According to GGA-PBEsol, IrPtGe₂ (Pmn2₁) has a volume of 15.7 Å³ per atom.